compound & symmetry & case & method & remark & site-exchange energy for two neighboring atoms [eV] \\
\hline
claudetite (As$_{2}$O$_{3}$) & - & As–O antisite pair, charge: 0 & r2SCAN+rVV10 & ends as another defect, in which an exchanged atom lies far from the site that it was given & 8.66 \\
Ba$_{2}$Zn$_{4}$GaSi$_{3}$ & P$\bar{4}$m2 & Si–Zn antisite pair, charge: 0 & r2SCAN & - & 0.00 \\
TmCoGa5 & P4/mmm & Co and Ga on each other's sites, charge: 0 & r2SCAN & - & 2.36 \\
Sc$_{9}$Te$_{2}$ & Cmc2$_{1}$ & Sc–Te antisite pair, charge: 0 & r2SCAN & - & 2.00 \\
Ti$_{3}$AlC$_{4}$ & Pm$\bar{3}$m & Al–Ti antisite pair, charge: 0 & r2SCAN & - & 0.06 \\
C49 TiSi$_{2}$ & Cmcm & Si–Ti antisite pair, charge: 0 & r2SCAN & - & 3.93 \\
CaIr2O6 & P-31m & Ca and Ir on each other's sites, charge: 0 & r2SCAN & - & 3.93 \\
Sr$_{4}$Zr$_{4}$O$_{11}$ & Pm & Sr–Zr antisite pair, charge: 0 & r2SCAN & - & 2.88 \\